{"compound": "MnPd6Ta", "space_group": "P4/mmm, tetragonal", "system": "(001)-oriented surface", "method": "r2SCAN", "surface energy γ [J/m2]": 1.64}
{"compound": "Te4Zr", "space_group": "P21/m, monoclinic", "method": "r2SCAN+rVV10", "computed minimum vertical gap of the isolated monolayer minus its band gap [eV]": 0.03, "IP of the freestanding monolayer [eV]": 4.68, "ΔE_vac across an isolated layer [eV]": 0.00, "computed band gap increase from bulk to freestanding monolayer [eV]": 0.18, "areal magnetization of an isolated monolayer [μB per nm²]": 0}